At the DFT-PBEsol level, FeNi2O4 [Fd-3m] (+1.5% biaxial strain in the (001) plane) (remark: doubtful) shows an atomic volume of 9.2 Å3/atom. According to DFT (LDA), rhombohedral TaWCo₃Cu [R3m] ((0001) in-plane biaxial strain of +1%) has a DOS within ~0.2 eV of EF of 1.310 states/eV per atom, a strain energy Es of 3.783 meV per atom and an average of the two in-plane principal stresses (tension taken as positive) of 5.081 GPa. At the PBE+D3(BJ) level, hexagonal VWS₂Se₂ [P-6m2] shows a DOS within ~0.2 eV of EF of 0.241 states/eV per atom, a near-EF spin polarization of -6.80 % and a largest atomic spin magnetic moment of 0.784 μ_B. At the AM05 level, orthorhombic HgSnMgO₃ [Pmm2] (at 12 GPa) (remark: doubtful) shows an atomic volume of 12.4 Å3/atom. According to PET-OMat-S (machine-learned potential), monoclinic InAl₃AsBi₃ [Cm] has an atomic volume of 32.2 Å3/atom. According to HSE06@PBE, tetragonal ordered Ge₀.₅Si₀.₅O₂ [P-42₁m] ((001) in-plane biaxial strain of -1%) has a calculated Eg^dir of 5.095 eV. At the DFT (LDA) level, Zr2TiSnTe8 [P2/m] (+1% uniaxial strain along [100]) shows a DOS within ~0.4 eV of EF of 0.446 states/eV per atom, a strain energy Es of 0.200 meV per atom and a uniaxial stress (tension positive) of 0.361 GPa. According to PET-OMat-S (machine-learned potential), K5CuSb2 [R-3m] (+2.4% biaxial strain in the (0001) plane) has a strain energy Es of 5.215 meV per atom and an average of the two in-plane principal stresses (tension taken as positive) of 0.895 GPa.